DFT results

With optB88-vdW//r2SCAN+rVV10, we obtain for tetrakis(dimethylamido)hafnium adsorbed on a full inhibitor layer of imidazole (bound by imidazole + OH* → C3H3N2* + H2O; 3.3 per nm²), less one molecule per cell, on amorphous HfO2 surface with an OH density of 6.7 nm⁻² (cell footprint 1.19 nm²) (remark: not checked against measurements; a better pose may have been missed; one patch of a glass that a learned potential made) an adsorption energy for molecular (undissociated) adsorption, negative if favorable of -1.53 eV.